Simulation summary

Calculations on the (010) facet of stibioclaudetite (SbAsO3) [P21/c] with r²SCAN+rVV10 yield a semilocal ionisation energy of 5.87 eV and a semilocal electron affinity of 2.10 eV.

Calculations on the (0001) facet of B6PoO12 [R-3] with r²SCAN+rVV10 yield a semilocal ionisation energy of 8.40 eV and a semilocal electron affinity of 5.93 eV.

Calculations on the (001) surface of WMoO6 [P21] with r²SCAN+rVV10 yield a semilocal ionisation energy of 8.39 eV and a semilocal electron affinity of 6.13 eV.

Calculations on the (10-14) facet of CsScSe2 [R-3m] with r²SCAN+rVV10 yield a semilocal ionisation energy of 4.23 eV and a semilocal electron affinity of 2.61 eV.

Calculations on the (001) facet of GaTi4Ge2AsO16 [Pmma] with r2SCAN yield a semilocal ionisation energy of 8.00 eV and a semilocal electron affinity of 6.20 eV.

Calculations on the (102) facet of ordered Cd0.25Zn0.75O [P21] with r²SCAN+rVV10 (remark: about 0.4 eV less on a face of like energy) yield a semilocal ionisation energy of 5.96 eV and a semilocal electron affinity of 5.20 eV.

With r²SCAN+rVV10, we obtain for the (10-1) surface of KNa2BiO4 [P2/c] a semilocal ionisation energy of 5.13 eV and a semilocal electron affinity of 3.32 eV.

Calculations on the (001) surface of Ni3Mo4O15 [P-1] with r²SCAN+U+rVV10 yield a semilocal ionisation energy of 8.65 eV and a semilocal electron affinity of 6.10 eV.

Calculations on the (100) surface of InNbMoO7 [P21/m] with r²SCAN+rVV10 (remark: about 2.1 eV less on a face of like energy) yield a semilocal ionisation energy of 9.17 eV and a semilocal electron affinity of 6.45 eV.

With r²SCAN+rVV10, we obtain for the (102) surface of BaSrAsF [P21/c] (remark: about 0.5 eV less on a face of like energy) a semilocal ionisation energy of 3.14 eV and a semilocal electron affinity of 1.21 eV.

Calculations on the (001) surface of HgZnGeS4 [I-4] with r²SCAN+rVV10 (remark: about 1.3 eV more on a face of like energy) yield a semilocal ionisation energy of 6.23 eV and a semilocal electron affinity of 4.30 eV.

With r²SCAN+rVV10, we obtain for the (210) facet of SnI4 [Pa-3] a semilocal ionisation energy of 6.42 eV and a semilocal electron affinity of 4.25 eV.

Calculations on the (100) facet of Ba4MgTeO8 [Cmmm] with r²SCAN+rVV10 yield a semilocal ionisation energy of 3.43 eV and a semilocal electron affinity of 0.48 eV.

Calculations on the (0001) surface of HgCd3Cl4F4 [P-3m1] with r²SCAN+rVV10 (remark: the crystal distorts in a learned potential) yield a semilocal ionisation energy of 7.97 eV and a semilocal electron affinity of 5.26 eV.

Calculations on the (100) surface of Cs2Pb2O3 [Pnma] with r2SCAN yield a semilocal ionisation energy of 3.46 eV and a semilocal electron affinity of 0.67 eV.

Calculations on the (110) surface of K12SiTe3F10 [Im-3m] with r2SCAN yield a semilocal ionisation energy of 2.62 eV and a semilocal electron affinity of -0.52 eV.

With r²SCAN+rVV10, we obtain for the (01-12) facet of TlGa3(BO3)4 [R-3c] (atoms: as cut) a semilocal ionisation energy of 7.59 eV and a semilocal electron affinity of 4.24 eV.

With r²SCAN+rVV10, we obtain for the (121) surface of KBa2AsO [Pnma] (remark: about 0.3 eV less on a face of like energy) a semilocal ionisation energy of 1.97 eV and a semilocal electron affinity of 0.92 eV.

With r²SCAN+rVV10, we obtain for the (110) surface of Cs2NiTe3 [Cmcm] (remark: the crystal distorts in a learned potential) a semilocal ionisation energy of 3.02 eV and a semilocal electron affinity of 2.73 eV.

With r²SCAN+rVV10, we obtain for the (221) facet of RbB5C [P4/m] a semilocal ionisation energy of 3.59 eV and a semilocal electron affinity of 2.36 eV.

With r2SCAN, we obtain for the (010) facet of SrNb2O6 [Pbcn] (against: SiC) a semilocal ionisation energy of 7.64 eV and a semilocal electron affinity of 3.26 eV.

With r²SCAN+rVV10, we obtain for the (001) surface of InNHCl [Pm] a semilocal ionisation energy of 7.60 eV and a semilocal electron affinity of 7.08 eV.

Calculations on the (100) surface of In2O(NH)(OH)Cl [P21] with r²SCAN+rVV10 yield a semilocal ionisation energy of 7.72 eV and a semilocal electron affinity of 5.84 eV.

With r²SCAN+rVV10, we obtain for the (001) surface of ReSb5O12(SO4)4 [P-1] a semilocal ionisation energy of 9.46 eV and a semilocal electron affinity of 7.44 eV.

Calculations on the (0001) facet of Sb2P2TeO8(PO4)2(P2O7) [R-3] with r²SCAN+rVV10 yield a semilocal ionisation energy of 10.18 eV and a semilocal electron affinity of 8.12 eV.

With r²SCAN+rVV10, we obtain for the (001) surface of CsK3Si2As4 [C2/m] (remark: about 0.9 eV more on a face of like energy) a semilocal ionisation energy of 1.66 eV and a semilocal electron affinity of 0.36 eV.

With r²SCAN+rVV10, we obtain for the (100) surface of Ba4Be3SiO6N2 [C2/m] a semilocal ionisation energy of 1.33 eV and a semilocal electron affinity of -1.71 eV.

With r²SCAN+rVV10, we obtain for the (001) surface of Li2TiSnO2(AsO4)2 [P21/m] (against: Si) (remark: from the mean of two faces 0.6 eV apart; about 1.2 eV more on a face of like energy) a semilocal ionisation energy of 7.07 eV and a semilocal electron affinity of 3.58 eV.

Calculations on the (110) facet of Zn2SiO4-II (atoms: as cut, against: CdTe) with r2SCAN yield a semilocal ionisation energy of 8.52 eV, a semilocal electron affinity of 5.13 eV, a barrier for electrons from CdTe without a hybrid of -0.79 eV, a barrier for holes from CdTe without a hybrid of 3.01 eV and a limiting barrier from CdTe without a hybrid of -0.79 eV.

With r²SCAN+rVV10, we obtain for the (0001) facet of Mo3Se2S20 [P1] (against: water) a semilocal ionisation energy of 6.00 eV and a semilocal electron affinity of 4.28 eV.

Calculations on the (01-12) facet of HgGeF6 [R-3] with r²SCAN+rVV10 yield a semilocal ionisation energy of 9.87 eV and a semilocal electron affinity of 6.47 eV.

Calculations on the (10-1) facet of Cs8TaNbAs2S6 [P1] with r²SCAN+rVV10 (remark: about 0.4 eV more on a face of like energy) yield a semilocal ionisation energy of 2.96 eV and a semilocal electron affinity of 0.91 eV.